DFT results

We ran HSE06 (partly with r2SCAN force constants) + T-matrix and Boltzmann transport on Ga substituting for C in 4H-silicon carbide (4H polytype, hexagonal (h) C site, charge -1, no free-carrier scattering, averaged over directions) (remark: the same calculation in r2SCAN missed its lab check on dopants that give free carriers; the defect's scattering is probably a little low; rough, as it's largely extrapolated to long waves) and found that its lattice part of the thermal conductivity at room temperature with 1 × 10²¹ defects per cm³ is 69.8 W m⁻¹ K⁻¹.
When Be substituting for Mg in rock-salt magnesia (neutral, Be relaxed off the site, 1e20 defects/cm³) is calculated with PBEsol (partly with r2SCAN force constants) + T-matrix and Boltzmann transport (remark: the same calculation in r2SCAN missed its lab check), the lattice thermal conductivity at room temperature with defect scattering from the mass difference only is 51.5 W m⁻¹ K⁻¹ and the LTC at room temperature with the defect modelled solely by changes in interatomic force constants is 44.0 W m⁻¹ K⁻¹.
When Si on Hf's site in monoclinic HfO2 [P21/c] (charge -2, no free-carrier scattering, 1e20 defects/cm³, averaged over directions) is calculated with HSE06 (partly with r2SCAN force constants) + T-matrix and Boltzmann transport (remark: the same calculation in r2SCAN missed its lab check on dopants that give free carriers; the defect's scattering is probably a little low; the host's anharmonic force constants fit less well than usual), the lattice thermal conductivity at room temperature with a boundary scattering length of 20 nm is 4.63 W m⁻¹ K⁻¹, the lattice thermal conductivity at room temperature with a boundary scattering length of 100 nm is 6.90 W m⁻¹ K⁻¹ and the lattice thermal conductivity at room temperature with a boundary scattering length of 1000 nm is 9.48 W m⁻¹ K⁻¹.
We ran HSE06 (partly with r2SCAN force constants) + T-matrix and Boltzmann transport on a substitutional Hf dopant in diamond cubic silicon [Fd-3m] (neutral, Hf relaxed off the site, 1e20 defects/cm³) (remark: the same calculation in r2SCAN missed its lab check; from a small supercell, whose images affect the defect strongly) and found that its lattice thermal conductivity at room temperature with a boundary scattering length of 20 nm is 11.5 W m⁻¹ K⁻¹, its lattice thermal conductivity at room temperature with a boundary scattering length of 100 nm is 18.9 W m⁻¹ K⁻¹ and its lattice thermal conductivity at room temperature with a boundary scattering length of 1000 nm is 24.6 W m⁻¹ K⁻¹.
We ran r2SCAN + T-matrix and Boltzmann transport on As at an interstitial site in cubic carbon (C) [Fd-3m] (charge +1, 2 unpaired electrons, no free-carrier scattering) (remark: this method missed its lab check on dopants that give free carriers; leaves out scattering by the defect's spin or reorientation) and found that its lattice heat conductivity for 1 × 10¹⁷ defects per cubic centimetre at room temperature is 2300 W m⁻¹ K⁻¹, its κph (T = 300 K, n_def = 1 × 10¹⁸ cm⁻³) is 2050 W m⁻¹ K⁻¹, its κph (T = 300 K, n_def = 1 × 10¹⁹ cm⁻³) is 1220 W m⁻¹ K⁻¹ and its lattice thermal conductivity κL (300 K, 1e20 defects/cm³) is 378 W m⁻¹ K⁻¹.
When P substituting for Ga in monoclinic gallium(III) oxide (tetrahedral Ga site, charge +2, no free-carrier scattering, averaged over directions) is calculated with PBEsol (partly with r2SCAN force constants) + T-matrix and Boltzmann transport (remark: the same calculation in r2SCAN missed its lab check on dopants that give free carriers; the defect's scattering is probably a little low), the lattice heat conductivity for 1 × 10¹⁷ defects per cubic centimetre at room temperature is 17.0 W m⁻¹ K⁻¹, the κph (T = 300 K, n_def = 1 × 10¹⁸ cm⁻³) is 16.9 W m⁻¹ K⁻¹, the κph (T = 300 K, n_def = 1 × 10¹⁹ cm⁻³) is 16.6 W m⁻¹ K⁻¹, the lattice thermal conductivity κL (300 K, 1e20 defects/cm³) is 14.4 W m⁻¹ K⁻¹ and the lattice part of the thermal conductivity at room temperature with 1 × 10²¹ defects per cm³ is 8.53 W m⁻¹ K⁻¹.
We ran PBEsol (partly with r2SCAN force constants) + T-matrix and Boltzmann transport on As substituting for O in alpha-aluminum oxide (charge -1, no free-carrier scattering, 1e20 defects/cm³, averaged over directions) (remark: the same calculation in r2SCAN missed its lab check on dopants that give free carriers; the defect's scattering is probably a little low) and found that its LTC at room temperature with the defect modelled solely by changes in interatomic force constants is 25.5 W m⁻¹ K⁻¹.
When N substituting for O in rhombohedral indium gallium zinc oxide (ZnInGaO4) [R3m] (ordered model, (3 Ga + 1 Zn)-coordinated O site, neutral, 1 unpaired electron, 1e20 defects/cm³, averaged over directions) is calculated with r2SCAN + T-matrix and Boltzmann transport (remark: this method missed its lab check; leaves out scattering by the defect's spin or reorientation; the real, disordered material conducts heat much less well), the lattice thermal conductivity at room temperature with a boundary scattering length of 20 nm is 5.68 W m⁻¹ K⁻¹, the lattice thermal conductivity at room temperature with a boundary scattering length of 100 nm is 10.2 W m⁻¹ K⁻¹ and the lattice thermal conductivity at room temperature with a boundary scattering length of 1000 nm is 17.3 W m⁻¹ K⁻¹.